a rearranged form of amorphous HfO2 with F, after adsorbing 6.7 HF per nm², 1.20 nm² cell
functional: r²SCAN+rVV10
remark: a rebuilt layer, which a real surface needn't reach; one patch of a glass that a learned potential made
mean q_Bader of added F (bound to 2 Hf, at least one of them > 0.6 Å above the F): -0.76 e
mean bonded F–Hf interatomic distance for introduced fluorine (coordinated by 2 Hf, at least one exceeding its height by more than 0.6 Å): 2.122 Å